Simulation summary

r2SCAN+rVV10 run on M-type LuTaO₄, uniaxial [001] strain of -1.5%, laterally clamped finished: theoretical smallest direct gap = 4.698 eV
r2SCAN run on CsKO₂Cl in Cm, at the lattice parameters of CsRbO₂Cl finished: lowest optical phonon at the zone centre (negative if imaginary) = 43.16 cm⁻¹
DSH run on InB₄N₅ in Imm2, at p = 3 GPa finished: theoretical smallest direct gap = 4.159 eV
PBEsol run on GaAlN₂ in Pmn2₁ finished: volume = 10.9 Å³/atom
HSE06 run on Mg4GeSe5 in I4/m (remark: doubtful: the cell's symmetry or starting geometry may have kept it from a lower structure) finished: mean distance to the nearest neighbour = 2.729 Å
PBEsol run on Li₂CaMgBr₄Cl₂ in P1, +1% uniaxial strain parallel to [010] (remark: without LO-TO splitting) finished: top optical phonon = 293 cm-1
PBEsol run on Al₂Ga₂SbAs₃ in Pmm2, +1.5% equibiaxial strain in (001) finished: lowest optical phonon at the zone centre (negative if imaginary) = 54.80 cm⁻¹
PBEsol run on Rb₂MgGeTe₄ in I4̄2m (remark: doubtful) finished: mean electronic relative permittivity = 7.059, long-wavelength refractive index (mean over directions) = 2.657
rVV10+SOC run on AgCo7 in P4/mmm finished: density of states within about 0.2 eV of the Fermi level = 1.180 states/eV per atom, largest spin moment on one atom = 1.665 μB, largest orbital moment on one atom, in size = 0.084 μB
PET-OMat-S (machine-learned potential) run on Rh₃Ru in Pm3̄m, at the lattice parameters of Rh₃Co (remark: without LO-TO splitting) finished: top optical phonon = 229 cm-1
r2SCAN run on Pd₂Si in P4/nmm finished: theoretical band gap = 0.00 eV; vs measured: Pd2Si (P-62m): band gap 0 eV (a metal, no gap)
r2SCAN+D3(BJ) run on Sc3BiSe4Cl4 in Cm finished: mean distance from Bi to its 6 nearest neighbours = 2.863 Å, mean distance from Sc to its 6 nearest neighbours = 2.642 Å
PBEsol run on Ba2AuP in Fm-3m finished: theoretical smallest direct gap = 0.778 eV
r2SCAN run on Si5C in P3m1, -1.6% biaxial strain in the (0001) plane finished: density of states within about 0.2 eV of the Fermi level = 0.101 states/eV per atom, energy relative to the unstrained cell = 5.784 meV/atom, mean in-plane stress, positive in tension = -3.382 GPa
HSE06+D3(BJ) run on InGa₃Te₂Se₂ in R3m, -0.5% equibiaxial strain in (0001) finished: theoretical band gap = 0.93 eV
DD-r2SCANH run on La₄Si₃GeO₁₄ in Pm, at the lattice parameters of Y₄Si₃GeO₁₄ finished: theoretical smallest direct gap = 7.883 eV
r2SCAN+rVV10 run on MgIn3 in I4/mmm, on the lattice of TiIn3 finished: density of states within about 0.2 eV of the Fermi level = 0.345 states/eV per atom, mean Fermi velocity = 14.32 10⁵ m/s
HSE06 run on SrAl₂Zn₂Ga₂ in R3̄m finished: density of states within about 0.2 eV of the Fermi level = 0.328 states/eV per atom
PET-OMAD-S (machine-learned potential) run on Sr₃Sb₂O₈ in R3̄m (remark: without LO-TO splitting) finished: top optical phonon = 791 cm-1
Tersoff (force field) run on beta-cristobalite SiO₂ in I4̄2d, +3% equibiaxial strain in (110) finished: energy relative to the unstrained cell = 9.300 meV/atom, mean in-plane stress, positive in tension = 3.137 GPa
MACE-MPA-0 (machine-learned potential) run on AgCuAl₂O₄ in P6̄m2, -2.4% equibiaxial strain in (0001) finished: volume = 10.5 Å³/atom
r2SCAN run on In2GaAsSb2 in I-4m2 finished: volume = 30.8 Å³/atom
EAM (force field) run on PtAg₃ in Pm3̄m, uniaxial [111] strain of +3%, laterally clamped finished: lowest optical phonon at the zone centre (negative if imaginary) = 86.32 cm⁻¹
r2SCAN0 run on GaAlS3 in R32 finished: theoretical band gap = 3.21 eV
MACE-MPA-0 (machine-learned potential) run on Nb₂Ru in I4/mcm (remark: without LO-TO splitting) finished: top optical phonon = 219 cm-1
PBEsol run on SrLaAuS₃ in Cmcm finished: hole mass (harmonic mean over directions) = 0.530 m_e
MACE-MPA-0+D3(BJ) (machine-learned potential) run on BaGaH₅ in P2₁ finished: volume = 13.8 Å³/atom
r2SCAN+SOC run on NbAuLi in Cmme finished: density of states within about 0.2 eV of the Fermi level = 0.453 states/eV per atom
r2SCAN run on ScRhPt₂ in P4/mmm finished: density = 14.52 g/cm³, mean distance to the nearest neighbour = 2.775 Å, lattice constant a = 3.925 Å, lattice constant c = 3.995 Å, mean distance from the Pt site to its 12 nearest neighbours = 2.792 Å
PBEsol run on InAl₄As₂Sb₃ in Cm, -1% uniaxial strain parallel to [010] finished: theoretical band gap = 0.77 eV
r2SCAN run on GaAl3BAs5 in R3m, +1.5% biaxial strain in the (0001) plane finished: energy relative to the unstrained cell = 5.034 meV/atom, mean in-plane stress, positive in tension = 2.485 GPa
r2SCAN run on NaCuHgSnSSe₃ in P1 finished: lowest optical phonon at the zone centre (negative if imaginary) = 30.54 cm⁻¹